crystal	symmetry	method	result
Ba2Ag4SnGe3	P-4m2	r²SCAN	electric field gradient (EFG) Vzz at barium nuclei 2.89 ×10²¹ V/m²; asymmetry parameter η of the Ba EFG tensor 0.32; magnitude of the Ba quadrupole coupling constant 16.5 MHz; highest ν_NQR(Ba) 8.39 MHz; electric field gradient (EFG) Vzz at tin nuclei -17.7 ×10²¹ V/m²; asymmetry parameter η of the Sn EFG tensor 0.00
full-Heusler Fe2VGe	-	r²SCAN	B0 182 GPa
PbRuTeO6	P312, no. 149	r²SCAN	effective mass of holes in the a–b plane 1.7 m0
Rb2Ac2PaSe6	C2/m, no. 12	r2SCAN+rVV10	density of states effective mass for electrons 4.9 m0; conduction-band effective DOS at 300 K 2.7e+20 cm^-3; ΔE to next CB (same spin) 0.00 eV; separation between the spin-up and spin-down conduction band minima 0.19 eV; m*_DOS,h 14 m0; VB effective density of states at 300 K 1.3e+21 cm^-3